Calculated properties

DFT (r2SCAN) predicts that a Zn atom (neighbours O at 1.91, 2.00 and 2.14 Å; H at 1.81 Å; nearest metal Ga at 2.83 Å; 1.81 Å from the defect) at an O vacancy holding one H (charge +1; as H on metal; the missing O was bonded to 1 In, 1 Ga and 1 Zn; nearest metals Zn at 1.9 Å, In at 2.2 Å, Zn at 2.7 Å, Ga at 2.9 Å and In at 3.2 Å) in low-density a-InGaZnO$_{4}$ model with ρ = 5.24 g·cm⁻³ (remark: such values missed their lab check; a learned potential made the glass) has an electric quadrupole interaction constant C_Q(⁶⁷Zn) of -21.9 MHz and a quadrupolar asymmetry parameter η$_{Q}$ of 0.74.